Computed values

* amorphous indium gallium oxide with an atomic In:Ga ratio of 2:1, O atom (neighbours Ga at 2.00 Å (which has 5 O), In at 2.08 Å (6 O), Ga at 2.14 Å (6 O), In at 2.19 Å (6 O)), defect-free, quenched sample 2, 1 eV broadening, energy scale calibrated to ZnO's measured peak: LAK with a full core hole on r2SCAN geometries (remark: such values missed their lab check; a learned potential made the glass) O K-edge absorption onset at a cross section of 0.25 Mb 532.04 eV, centroid energy of the O K-edge absorption spectrum between 528 and 548 eV 538.28 eV, 1st peak energy in O K-XANES (of 2 peaks) 535.0 eV, photon energy of O K-edge absorption peak 2 of 2 540.3 eV
* a-InGaZnO4 (cooling rate 270 K/ps), O atom (neighbours Zn at 2.01 Å (which has 4 O), Zn at 2.05 Å (4 O), Zn at 2.05 Å (4 O), In at 2.19 Å (6 O)), defect-free, quenched sample 5, 1 eV broadening, energy scale calibrated to ZnO's measured peak: r2SCAN with a full core hole (remark: such values missed their lab check; a learned potential made the glass) O K-edge absorption onset at a cross section of 0.25 Mb 531.46 eV, centroid energy of the O K-edge absorption spectrum between 528 and 548 eV 538.39 eV, 1st peak energy in O K-XANES (of 4 peaks) 534.3 eV, photon energy of O K-edge absorption peak 2 of 4 536.2 eV, O K-edge XAS peak energy E_peak (3rd of 4) 541.7 eV, O K-edge XAS peak position (4th of 4 peaks) 544.7 eV
* amorphous Ga2O3 (a-Ga2O3), O atom (neighbours Ga at 1.78 Å (which has 4 O), Ga at 1.97 Å (6 O), Ga at 2.00 Å (6 O)), defect-free, quenched sample 8, 1 eV broadening, energy scale calibrated to ZnO's measured peak: r2SCAN with a full core hole (remark: such values missed their lab check; a learned potential made the glass) O K-edge absorption onset at a cross section of 0.25 Mb 532.06 eV, centroid energy of the O K-edge absorption spectrum between 528 and 548 eV 538.94 eV, 1st peak energy in O K-XANES (of 3 peaks) 535.0 eV, photon energy of O K-edge absorption peak 2 of 3 539.4 eV, O K-edge XAS peak energy E_peak (3rd of 3) 546.8 eV
* amorphous gallium zinc oxide with an atomic Ga:Zn ratio of 2:1, O atom (neighbours Ga at 1.85 Å (which has 4 O), Ga at 1.87 Å (4 O), Ga at 1.97 Å (5 O)) (the higher in binding energy of 2 such), defect-free, quenched sample 3, 1 eV broadening, energy scale calibrated to ZnO's measured peak: r2SCAN with half a core hole (remark: such values missed their lab check; a learned potential made the glass) O K-edge absorption onset at a cross section of 0.25 Mb 533.25 eV, centroid energy of the O K-edge absorption spectrum between 528 and 548 eV 539.09 eV, 1st peak energy in O K-XANES (of 3 peaks) 535.8 eV, photon energy of O K-edge absorption peak 2 of 3 538.6 eV, O K-edge XAS peak energy E_peak (3rd of 3) 543.8 eV
* amorphous oxide with a metal composition of In:Ga:Zn = 1:2:1, O atom (neighbours Ga at 1.82 Å (which has 4 O), Zn at 2.03 Å (4 O), In at 2.11 Å (6 O)), defect-free, quenched sample 8, 1 eV broadening, energy scale calibrated to ZnO's measured peak: r2SCAN with half a core hole (remark: such values missed their lab check; a learned potential made the glass) O K-edge absorption onset at a cross section of 0.25 Mb 531.84 eV, centroid energy of the O K-edge absorption spectrum between 528 and 548 eV 538.75 eV, 1st peak energy in O K-XANES (of 3 peaks) 533.7 eV, photon energy of O K-edge absorption peak 2 of 3 537.9 eV, O K-edge XAS peak energy E_peak (3rd of 3) 542.9 eV
* amorphous indium gallium oxide with an atomic In:Ga ratio of 1:5, O atom (neighbours Ga at 1.86 Å (which has 5 O), Ga at 1.87 Å (4 O), Ga at 1.90 Å (5 O); 3.82 Å from the defect) at an O vacancy (charge 0; the missing O was bonded to 3 Ga; nearest metals Ga at 1.5 Å, Ga at 1.8 Å, Ga at 2.1 Å, Ga at 3.2 Å and Ga at 3.5 Å), 1 eV broadening, energy scale calibrated to ZnO's measured peak: r2SCAN with a full core hole (remark: such values missed their lab check; a learned potential made the glass) O K-edge absorption onset at a cross section of 0.25 Mb 532.96 eV, centroid energy of the O K-edge absorption spectrum between 528 and 548 eV 538.84 eV, 1st peak energy in O K-XANES (of 5 peaks) 534.7 eV, photon energy of O K-edge absorption peak 2 of 5 536.2 eV, O K-edge XAS peak energy E_peak (3rd of 5) 537.7 eV, O K-edge XAS peak position (4th of 5 peaks) 540.0 eV
* amorphous In-Ga-Zn oxide (In:Ga:Zn = 4:1:1), random O atom, defect-free: r2SCAN with half a core hole (remark: such values missed their lab check; a learned potential made the glass) O K-edge XAS onset energy averaged over 56 sites (at a cross section of 0.25 Mb, broadened by 1 eV, aligned to the experimental ZnO peak) 531.72 eV, min E_onset of the O K edge (56 sites, σ_abs = 0.25 Mb, broadening 1 eV, aligned to exp. ZnO peak) 530.66 eV, maximum O K-edge absorption onset over 56 sites (cross-section threshold 0.25 Mb, 1 eV broadening, calibrated to the measured ZnO peak) 533.05 eV, O K-edge NEXAFS onset scatter (1σ, N = 56 sites) 0.50 eV, O K-edge absorption onset averaged over the 9 sites bonded to 2 In and 1 Ga (0.25 Mb threshold, 1 eV broadening, calibrated to the measured ZnO peak) 531.87 eV
* amorphous indium gallium oxide with an atomic In:Ga ratio of 3:1, O atom (neighbours Ga at 1.93 Å (which has 4 O), In at 2.14 Å (4 O), Ga at 2.22 Å (5 O), In at 2.24 Å (5 O)), defect-free, quenched sample 7, 1 eV broadening, energy scale calibrated to ZnO's measured peak: LAK with a full core hole on r2SCAN geometries (remark: such values missed their lab check; a learned potential made the glass) O K-edge absorption onset at a cross section of 0.25 Mb 532.15 eV, centroid energy of the O K-edge absorption spectrum between 528 and 548 eV 538.20 eV, 1st peak energy in O K-XANES (of 3 peaks) 534.3 eV, photon energy of O K-edge absorption peak 2 of 3 536.8 eV, O K-edge XAS peak energy E_peak (3rd of 3) 539.1 eV
* amorphous oxide with a metal composition of In:Ga:Zn = 3:2:1, O atom (neighbours Ga at 1.82 Å (which has 4 O), In at 2.11 Å (6 O), In at 2.22 Å (6 O)), defect-free, quenched sample 7, 1 eV broadening, energy scale calibrated to ZnO's measured peak: LAK with a full core hole on r2SCAN geometries (remark: such values missed their lab check; a learned potential made the glass) O K-edge absorption onset at a cross section of 0.25 Mb 531.66 eV, centroid energy of the O K-edge absorption spectrum between 528 and 548 eV 538.34 eV, 1st peak energy in O K-XANES (of 3 peaks) 533.2 eV, photon energy of O K-edge absorption peak 2 of 3 537.6 eV, O K-edge XAS peak energy E_peak (3rd of 3) 545.5 eV
* amorphous indium gallium oxide with an atomic In:Ga ratio of 1:2, O atom (neighbours Ga at 1.87 Å (which has 5 O), Ga at 1.88 Å (4 O), In at 2.14 Å (6 O)), defect-free, quenched sample 2, 1 eV broadening, energy scale calibrated to ZnO's measured peak: r2SCAN with half a core hole (remark: such values missed their lab check; a learned potential made the glass) O K-edge absorption onset at a cross section of 0.25 Mb 532.69 eV, centroid energy of the O K-edge absorption spectrum between 528 and 548 eV 538.82 eV, 1st peak energy in O K-XANES (of 3 peaks) 534.5 eV, photon energy of O K-edge absorption peak 2 of 3 537.7 eV, O K-edge XAS peak energy E_peak (3rd of 3) 542.8 eV
* amorphous oxide with a metal composition of In:Ga:Zn = 2:3:1, O atom (neighbours Ga at 1.95 Å (which has 5 O), Zn at 1.99 Å (4 O), In at 2.13 Å (6 O); 3.48 Å from the defect) at an O vacancy (charge 0; the missing O was bonded to 1 In and 2 Ga; nearest metals In at 1.4 Å, Ga at 2.0 Å, Ga at 2.5 Å, Zn at 3.5 Å and Ga at 3.5 Å), 1 eV broadening, energy scale calibrated to ZnO's measured peak: r2SCAN with half a core hole (remark: such values missed their lab check; a learned potential made the glass) O K-edge absorption onset at a cross section of 0.25 Mb 531.81 eV, centroid energy of the O K-edge absorption spectrum between 528 and 548 eV 538.41 eV, 1st peak energy in O K-XANES (of 2 peaks) 534.8 eV, photon energy of O K-edge absorption peak 2 of 2 539.3 eV
* amorphous indium zinc oxide with an atomic In:Zn ratio of 1:5, mean spectrum of 48 random O atoms, defect-free, 1 eV broadening, energy scale calibrated to ZnO's measured peak: r2SCAN with a full core hole (remark: such values missed their lab check; a learned potential made the glass) O K-edge absorption onset at a cross section of 0.25 Mb 531.80 eV, centroid energy of the O K-edge absorption spectrum between 528 and 548 eV 538.58 eV, energy position E_max of the only O K-edge XAS maximum 534.6 eV
* amorphous In2O3, O atom (of a hydroxyl; neighbours In at 2.15 Å (which has 6 O), In at 2.25 Å (6 O), In at 2.27 Å (6 O); H at 0.992 Å; 0.99 Å from the defect) at interstitial H (charge +1; as a hydroxyl; nearest metals In at 2.6 Å, In at 2.6 Å, In at 2.6 Å, In at 2.7 Å and In at 2.8 Å), 1 eV broadening, energy scale calibrated to ZnO's measured peak: LAK with a full core hole on r2SCAN geometries (remark: such values missed their lab check; a learned potential made the glass) O K-edge absorption onset at a cross section of 0.25 Mb 533.68 eV, centroid energy of the O K-edge absorption spectrum between 528 and 548 eV 539.40 eV, 1st peak energy in O K-XANES (of 2 peaks) 535.0 eV, photon energy of O K-edge absorption peak 2 of 2 538.9 eV
* amorphous oxide with a metal composition of In:Ga:Zn = 2:1:2, O atom (of a hydroxyl; neighbours Ga at 1.96 Å (which has 5 O), In at 2.26 Å (6 O), In at 2.26 Å (6 O); H at 1.004 Å; 1.0 Å from the defect) at interstitial H (charge +1; as a hydroxyl; nearest metals Ga at 2.5 Å, Ga at 2.5 Å, Zn at 2.6 Å, In at 2.7 Å and In at 2.7 Å), 1 eV broadening, energy scale calibrated to ZnO's measured peak: r2SCAN with half a core hole (remark: such values missed their lab check; a learned potential made the glass; includes a lasting rearrangement of the glass) O K-edge absorption onset at a cross section of 0.25 Mb 533.58 eV, centroid energy of the O K-edge absorption spectrum between 528 and 548 eV 540.17 eV, 1st peak energy in O K-XANES (of 2 peaks) 537.3 eV, photon energy of O K-edge absorption peak 2 of 2 540.6 eV
* amorphous gallium zinc oxide with an atomic Ga:Zn ratio of 1:5, O atom (neighbours Zn at 1.85 Å (which has 3 O), Zn at 1.94 Å (4 O), Zn at 1.95 Å (4 O)), defect-free, quenched sample 1, 1 eV broadening, energy scale calibrated to ZnO's measured peak: LAK with a full core hole on r2SCAN geometries (remark: such values missed their lab check; a learned potential made the glass) O K-edge absorption onset at a cross section of 0.25 Mb 531.31 eV, centroid energy of the O K-edge absorption spectrum between 528 and 548 eV 538.38 eV, 1st peak energy in O K-XANES (of 5 peaks) 534.3 eV, photon energy of O K-edge absorption peak 2 of 5 538.0 eV, O K-edge XAS peak energy E_peak (3rd of 5) 540.1 eV, O K-edge XAS peak position (4th of 5 peaks) 544.2 eV
* amorphous oxide with a metal composition of In:Ga:Zn = 1:1:4, O atom (neighbours Ga at 1.88 Å (which has 4 O), Zn at 1.95 Å (4 O), In at 2.16 Å (6 O)), defect-free, quenched sample 6, 1 eV broadening, energy scale calibrated to ZnO's measured peak: r2SCAN with a full core hole (remark: such values missed their lab check; a learned potential made the glass) O K-edge absorption onset at a cross section of 0.25 Mb 531.82 eV, centroid energy of the O K-edge absorption spectrum between 528 and 548 eV 538.42 eV, 1st peak energy in O K-XANES (of 2 peaks) 533.5 eV, photon energy of O K-edge absorption peak 2 of 2 538.1 eV